First-principles data

PBEsol ΔSCF on r2SCAN+rVV10 geometries run on amorphous SiO2 after drying, with 1.4 free OH/nm² and exposed, strained Si centers, C atom (bonded to H and 2 C) of intact adsorbed acetylacetone (enol), adsorbed at an areal density of 0.69/nm² (remark: not checked against measurements; one small patch, and a learned potential made the glass; the surface is metastable, as it has a lower form; at best metastable, as a reacted form is lower) finished: core-level C 1s binding-energy shift (relative to C bonded to H and 2 C in gaseous Hacac) = 0.88 eV